Computed values

Crystal  Space group  Theory  Remark  Top optical phonon [cm⁻¹]
SrNiAs2  Cmcm  MACE-MPA-0 (machine-learned potential)  without LO-TO splitting  210
Sr5N2S2  C2/m  GGA-PBEsol  without LO-TO splitting  376